Calculations on TiCuAl (space group Immm) (in the unit cell of TiAuAl) with SCAN yield a DOS within ~0.2 eV of EF of 0.896 states/eV per atom. Calculations on V4CN (space group C2/m) with GGA-PBEsol (remark: without LO-TO splitting) yield an ω_max(Γ) of 744 1/cm. With SevenNet-l3i5 (machine-learned potential), we obtain for HfNbMo2N4 (space group P3m1) an enthalpy of formation of -0.79 eV per atom. As measured, unstrained ZnS (cubic, F-43m) has a band gap of 3.8 eV (single crystal). With rSCAN, we obtain for cubic ZnS (uniaxial [001] strain of -3%) a theoretical min. direct gap of 2.571 eV. Calculations on Ca2RhLiN (space group P4/mmm) (on the lattice of Ca2RhAgN) with SG4 yield a DOS within ~0.2 eV of EF of 0.511 states/eV per atom. With GGA-PBEsol, we obtain for PbSi7C8 (space group P-4m2) a Hill shear modulus of 155.7 GPa, a VRH Young's modulus of 371.9 GPa, a single-crystal elastic constant C11 of 455.3 GPa, a single-crystal elastic constant C12 of 28.66 GPa and a single-crystal elastic constant C13 of 129.2 GPa. With DFT-LDA, we obtain for YRhPb (space group P4/nmm) a DOS within ~0.4 eV of EF of 0.744 states/eV per atom. With MACE-MPA-0 (machine-learned potential), we obtain for Sc3HfZn4 (space group P4/mmm) a Hill shear modulus of 43.26 GPa, a VRH Young's modulus of 107.6 GPa, a single-crystal elastic constant C11 of 96.57 GPa, a single-crystal elastic constant C12 of 53.45 GPa, a single-crystal elastic constant C13 of 57.20 GPa and a single-crystal elastic constant C33 of 101.0 GPa.